First-principles data

rhodium aluminide (RhAl) (#221), neutral Al-site vacancy, reference state for the removed atom: pure Al
functional: r2SCAN+rVV10 on rescaled r2SCAN geometries
remark: not checked against measurements
formation energy: 2.14 eV